At the PET-OMat-S (machine-learned potential) level, trigonal CdPb2S3 (space group P-3m1, #164) shows a lowest zone-centre optic mode frequency (negative when imaginary) of 43.21 cm^-1.

According to HSE06, tetragonal InSc2CdN (space group P4/mmm, #123) has a density of states N(E) averaged over approximately EF ± 0.2 eV of 0.264 states/eV per atom.

According to LAK, rhombohedral titanium(IV) nitride (space group R-3m, #166) has a calculated band-gap energy of 0.20 eV. In experiments on Ti3N4 (phase not stated), the optical gap is 0.93 eV.

According to RPA@r2SCAN, BaTeSeS (space group Pmm2) (remark: doubtful: the cell and its end members may not have kept one structure) has a BaTeSe2–BaTeS2 mixing energy (P4mm endmembers as reference) of 14.43 meV per atom.